{"formula": "In2AlBSb4", "sg": "Cm", "case": "(010) surface, 8.6 Å film", "xc": "PBEsol", "computed band gap [eV]": 0.55}
{"formula": "monoclinic ordered Sn₀.₇₅Ge₀.₂₅SSe", "sg": "Pm, No. 6", "case": "2D slab, number of layers: 2", "xc": "HSEsol", "computed band gap [eV]": 1.18}
{"formula": "CsNa2Bi", "sg": "P-3m1", "xc": "HSE06", "computed band gap [eV]": 0.37}
{"formula": "orthorhombic In₃Al₂N₂P₃", "sg": "Imm2, No. 44", "xc": "HSE12s", "computed band gap [eV]": 1.03}
{"formula": "hexagonal Hf₂TiAl₃", "sg": "P6₃/mmc, No. 194", "xc": "HSE06", "computed band gap [eV]": 0.00}
{"formula": "Ti₂C", "case": "(100)-cut slab, thickness ≈ 10 Å", "xc": "HISS", "computed band gap [eV]": 0.00}
{"formula": "Hf₂Ni₄ZnIn", "case": "(101̄0)-cut slab, approximately 7 Å thick, with Pt on the outermost Ni sites", "xc": "vdW-DF-cx", "computed band gap [eV]": 0.00}
{"formula": "triclinic SbBO₃", "sg": "P1̄, No. 2", "case": "2D slab, 1L", "xc": "HSE03", "computed band gap [eV]": 4.35}